DFT results

According to HISS, a Si DB (O_3 back-bonds) with added H, SiO<sub>2</sub>/Si(110) interface model 2 (3.5 angstroms inside the SiO<sub>2</sub> (amorphous) from interface 1) (remark: one site in one model; shallow levels aren't counted; a lower structure may be missing) has a most stable charge state over the full Si bandgap of 0.00 e.